(001) Na2 S1 surface (space group Pnma), 4.2 Å thick layer by PBEsol => mean NN distance 2.627 Å, vertical distance between the film's topmost and bottommost nuclei 2.347 Å, shortest interatomic contact 2.621 Å
(100) Li3 P1 S2 Se2 surface (space group P4̄2₁m), 12.3 Å thick layer by PBE => mean NN distance 2.266 Å, vertical distance between the film's topmost and bottommost nuclei 11.82 Å, shortest interatomic contact 2.043 Å
AlCu (space group P4/mmm), (110) surface, 3.9 Å film by PBEsol => mean NN distance 2.536 Å, vertical distance between the film's topmost and bottommost nuclei 2.096 Å, shortest interatomic contact 2.536 Å
TaRuNiAl (space group P4mm), (110) surface, 4.3 Å film by PBE => mean NN distance 2.503 Å, vertical distance between the film's topmost and bottommost nuclei 2.392 Å, shortest interatomic contact 2.486 Å
(110) In1 N3 Sc2 surface (space group I4/mmm), 9.1 Å thick layer by PBEsol => mean NN distance 2.198 Å, vertical distance between the film's topmost and bottommost nuclei 6.917 Å, shortest interatomic contact 2.152 Å
(110) chalcopyrite CuAlS₂ surface, 7.4 Å thick layer by r²SCAN => mean NN distance 2.214 Å, vertical distance between the film's topmost and bottommost nuclei 6.304 Å, shortest interatomic contact 2.150 Å
TaGe2 (space group P6222), (0001) surface, 4.5 Å film by PBEsol => mean NN distance 2.627 Å, vertical distance between the film's topmost and bottommost nuclei 2.513 Å, shortest interatomic contact 2.627 Å
(110) chalcopyrite BeSnAs₂ surface (space group I4̄2d), 4.0 Å thick layer by r²SCAN => mean NN distance 2.294 Å, vertical distance between the film's topmost and bottommost nuclei 2.498 Å, shortest interatomic contact 2.191 Å